First-principles data

Compound  Case  Theory  Remark  Isotropic 95Mo hyperfine splitting constant of the atom bearing the most spin density, in the -3 charge state [MHz]
Mo vacancy near the interface of h-BN on monolayer MoS2  3.1 Å into the monolayer MoS2 from interface 2, at a site bonded to 6 S  HSE06+D3(BJ)  one site in one model; the carrier is trapped on other atoms nearby; this method missed its lab check  30.9